Simulation summary

GGA-PBEsol run on Sc2Nb2SnGe (Imma) (remark: doubtful: the cell and its end members may not have kept one structure) finished: formation energy referenced to the P4/nmm phases of ScNbGe and ScNbSn = 22.97 meV atom⁻¹
r²SCAN run on Sc4Nb4Sn3Ge (I4mm) (remark: doubtful: the cell and its end members may not have kept one structure) finished: formation energy referenced to the P4/nmm phases of ScNbGe and ScNbSn = 14.96 meV atom⁻¹